[PBEsol on r2SCAN geometries] single interstitial Sn atom in a-Ta4N, inserted into the largest voids, then relaxed, average over sites (remark: the same calculation in r2SCAN missed its lab check; a learned potential made the glass; single hops understate the barrier to diffusion): lowest single-hop migration barrier = 2.24 eV, E_sol at the TS of the minimum-barrier hop (vs. bulk Sn) = 2.31 eV